Simulation summary

| Crystal | Symmetry | System | Theory | Remark | Result |
|---|---|---|---|---|---|
| TiCu₂Al(10-10) slab | P6₃/mmc, no. 194 | 10.6-Å-thick slab | r2SCAN | - | DOS within ~0.2 eV of EF 0.535 states/eV per atom |
| B₅P₃AsSb | R3m, no. 160 | germanium on the phosphorus site (site 3 of 3), 1/12 substitution | optB88-vdW | doubtful: it includes the strain energy of another functional's geometry | substitution energy E_sub 1.5 eV |